DFT results

bond scission of adsorbed CH3CH2OH that gives CH2CH2OH* and H* on cobalt (0001) | RPBE//rev-vdW-DF2 (remark: not checked against measurements) | reaction energy (each species adsorbed separately) 0.55 eV
phosphosilicate glass with one P to eight Si (modelled as Si32P4O74), reaction Si-O + HBr → Si-Br + H-O of one molecule with one Si-O bond, mean over 3 typical bonds | rev-vdW-DF2 on r2SCAN+rVV10 geometries (remark: the same calculation in r2SCAN+rVV10 missed its lab check on reaction energies; the glass is a bond-switching model; at some sites the attacked bond doesn't fully break) | reaction energy (from the free gas and the empty glass, negative if favourable) 1.04 eV
formation of SiH3* and an adsorbed hydrogen atom from SiH4* on silicon-terminated C49-type TiSi2(021) (Miller indices for a < c < b) | optB88-vdW//rev-vdW-DF2 (remark: not checked against measurements) | reaction energy (each species adsorbed separately) -1.08 eV
otherwise H-terminated 4H-SiC(0001) with bilayer steps, reaction F* + H* → HF(g) (recombinative desorption) at an atom of a step's edge and a top atom bonded to it (C-F and Si-H), slab model with a 2.62 nm² lateral cell | ωB97M-V//r2SCAN+rVV10 (remark: not checked against measurements) | reaction energy (to the separated products) 1.44 eV | reaction energy (to the adsorbed products, before desorption) 0.89 eV | desorption energy of the gaseous product 0.55 eV